{"compound": "a Si vacancy near the interface of SiO2 on 4H-SiC(1-100)", "system": "1.9 Å into the 4H-SiC from interface 1, at a site bonded to 4 C", "method": "HISS", "remark": "one site in one model; shallow levels aren't counted; the defect moves or rebonds away from this site; its rebonding leaves an atom further out short of a bond; a broken-symmetry spin state", "favored charge state with the Fermi energy at the 4H-SiC VBM [e]": 2, "q at E_F = E_CBM (4H-SiC) [e]": -3}
{"compound": "C dangling bond (backed by three Si) with added SH near the interface of Al2O3 on 4H-SiC(0001)", "system": "d = 1.1 Å into 4H-SiC, interface 2: Al2O3/C-face 4H-SiC(000-1)", "method": "HISS", "remark": "one site in one model; shallow levels aren't counted; a lower structure may be missing; the passivant also bonds to other atoms; the passivant doesn't stay bonded at the defect; the defect moves or rebonds away from this site; a nearby site is lower; a lower state of another sort isn't counted; its depth differs with its charge", "favored charge state with the Fermi energy at the 4H-SiC VBM [e]": 0.00, "q at E_F = E_CBM (4H-SiC) [e]": -2}